Computed values

RbNaTiO3 (#15) | r²SCAN (remark: doubtful: it includes the strain energy of another functional's geometry) | ΔEf -2.71 eV per atom
SrPbTi2O6 (#121) | GGA-PBE | ΔEf -2.72 eV per atom
wurtzite cadmium(II) telluride (#186), (10-10) surface, 4.0 Å thin film | WC | CBM depth below vacuum 3.35 eV [experimental value: CdTe (cubic, F-43m): electron affinity = 4.28 eV]
TiGeSi (#15), (001) surface, 6.5 Å thin film | r²SCAN | DOS near EF (about ±0.2 eV) 0.892 states/eV per atom